1. tetragonal RuW$_{2}$V$_{3}$ in No. 123: r2SCAN meta-GGA interband ε2 (3 eV) 23, interband ε2 (5 eV) 16
2. rhombohedral Ge$_{3}$Te$_{4}$ in No. 166: r²SCAN+rVV10 interband ε2 (3 eV) 29, interband ε2 (5 eV) 3.7
3. tetragonal AuCo$_{2}$Nb$_{2}$ in No. 127: r2SCAN meta-GGA interband ε2 (3 eV) 28, interband ε2 (5 eV) 11
4. Ba6Mg5Ag in Cmmm: r2SCAN meta-GGA interband ε2 (3 eV) 7.5, interband ε2 (5 eV) 2.8
5. orthorhombic Al$_{4}$ZnY in No. 63: r2SCAN meta-GGA interband ε2 (3 eV) 20, interband ε2 (5 eV) 5.0
6. orthorhombic Au$_{7}$Pd$_{2}$Mg$_{2}$ in No. 71: r2SCAN meta-GGA interband ε2 (0.5 eV) 68, interband ε2 (0.75 eV) 30, interband ε2 (1 eV) 29, interband ε2 (1.25 eV) 29, interband ε2 (1.5 eV) 20, interband ε2 (2 eV) 14
7. Y3NiRh in P21/m: r2SCAN meta-GGA interband ε2 (3 eV) 13, interband ε2 (5 eV) 5.2
8. monoclinic AuCa$_{3}$Sr in No. 11: r2SCAN meta-GGA interband ε2 (3 eV) 2.2, interband ε2 (5 eV) 2.4
9. trigonal Ga$_{2}$Pd$_{2}$ScY in No. 164: r2SCAN meta-GGA interband ε2 (0.5 eV) 64, interband ε2 (0.75 eV) 28, interband ε2 (1 eV) 24, interband ε2 (1.25 eV) 23, interband ε2 (1.5 eV) 15, interband ε2 (2 eV) 12
10. SrAl7 in Fm-3m: r2SCAN meta-GGA interband ε2 (0.5 eV) 153, interband ε2 (0.75 eV) 57, interband ε2 (1 eV) 39, interband ε2 (1.25 eV) 60, interband ε2 (1.5 eV) 56, interband ε2 (2 eV) 32
11. orthorhombic Ru$_{5}$V$_{2}$As in No. 55: r2SCAN meta-GGA interband ε2 (0.5 eV) 44, interband ε2 (0.75 eV) 45, interband ε2 (1 eV) 43, interband ε2 (1.25 eV) 45, interband ε2 (1.5 eV) 53, interband ε2 (2 eV) 51
12. tetragonal CuPt$_{2}$Hf in No. 123: r2SCAN meta-GGA interband ε2 (0.5 eV) 2.1, interband ε2 (0.75 eV) 6.4, interband ε2 (1 eV) 8.0, interband ε2 (1.25 eV) 12, interband ε2 (1.5 eV) 16, interband ε2 (2 eV) 21
13. monoclinic Au$_{6}$PdHf$_{2}$ in No. 12: r2SCAN meta-GGA interband ε2 (3 eV) 14, interband ε2 (5 eV) 8.7
14. trigonal Ti$_{3}$InSe$_{6}$ in No. 164: r²SCAN+rVV10 interband ε2 (3 eV) 8.2, interband ε2 (5 eV) 9.2
15. TiTaS3 in P21/m: r2SCAN meta-GGA interband ε2 (3 eV) 7.8, interband ε2 (5 eV) 7.2
16. monoclinic Cu$_{2}$Ca$_{3}$Ge$_{4}$ in No. 12: r2SCAN meta-GGA interband ε2 (0.5 eV) 23, interband ε2 (0.75 eV) 23, interband ε2 (1 eV) 18, interband ε2 (1.25 eV) 14, interband ε2 (1.5 eV) 14, interband ε2 (2 eV) 12
17. SmRh4B4 in P42/nmc: r2SCAN meta-GGA interband ε2 (0.5 eV) 50, interband ε2 (0.75 eV) 38, interband ε2 (1 eV) 26, interband ε2 (1.25 eV) 30, interband ε2 (1.5 eV) 28, interband ε2 (2 eV) 19
18. tetragonal PtYLiGe$_{2}$ in No. 119: r2SCAN meta-GGA interband ε2 (3 eV) 11, interband ε2 (5 eV) 8.3
19. orthorhombic In$_{4}$CuPtSr$_{2}$ in No. 38: r2SCAN meta-GGA interband ε2 (0.5 eV) 46, interband ε2 (0.75 eV) 39, interband ε2 (1 eV) 31, interband ε2 (1.25 eV) 27, interband ε2 (1.5 eV) 20, interband ε2 (2 eV) 16
20. tetragonal Sn$_{4}$IrNi in No. 123: r2SCAN meta-GGA interband ε2 (3 eV) 11, interband ε2 (5 eV) 12
21. MoCrNi2 in I4/mmm: r2SCAN meta-GGA interband ε2 (0.5 eV) 76, interband ε2 (0.75 eV) 59, interband ε2 (1 eV) 57, interband ε2 (1.25 eV) 48, interband ε2 (1.5 eV) 45, interband ε2 (2 eV) 41
22. C15 Ni$_{2}$Sc: r2SCAN meta-GGA interband ε2 (0.5 eV) 99, interband ε2 (0.75 eV) 74, interband ε2 (1 eV) 36, interband ε2 (1.25 eV) 37, interband ε2 (1.5 eV) 50, interband ε2 (2 eV) 18
23. tetragonal Ni$_{9}$TaGe$_{2}$ in No. 123: r2SCAN meta-GGA interband ε2 (3 eV) 17, interband ε2 (5 eV) 9.1
24. Sc2Mo3Si4 in P21/c: r2SCAN meta-GGA interband ε2 (3 eV) 15, interband ε2 (5 eV) 9.6